First-principles data

Formula  Symmetry  Case  Method  Elastic modulus C$_{33}$ [GPa]  Elastic modulus C$_{44}$ [GPa]  Poisson's ratio (Voigt–Reuss–Hill average)  Polycrystalline longitudinal sound velocity [km s⁻¹]  Polycrystalline transverse sound velocity [km s⁻¹]  Elastic-constant Debye temperature T$_D$ [K]
Ni5Au2Sb  I4/mmm  on the lattice of Ni5Mn2Sb  DFT (r2SCAN)  323.5  102.0  0.367  5.321  2.441  355.5
AlScAgLiS$_4$  I$\bar{4}$  on the lattice of LiAgAlGaS4  DFT-PBEsol  66.83  12.57  0.426  4.942  1.770  219.8
Nb7Sn  I4/mmm  -  DFT (r2SCAN)  225.5  35.06  0.382  5.102  2.233  283.9
VPO$_5$  P4/nmm  started as P4/nmm  DFT (r2SCAN)  35.42  23.82  0.231  6.231  3.684  537.4
W$_2$HfN  P4/nmm  -  DFT (r2SCAN)  504.0  127.3  0.289  5.342  2.909  401.9
V$_2$TaN$_3$  R32  -  DFT-PBEsol  902.7  261.4  0.211  8.419  5.094  800.4
In$_4$AgNi$_2$  R$\bar{3}$m  -  DFT-PBEsol  126.6  39.96  0.353  3.847  1.831  228.0
TaKO$_2$  P6$_3$/mmc  -  DFT-PBEsol  299.2  77.12  0.235  5.929  3.489  498.1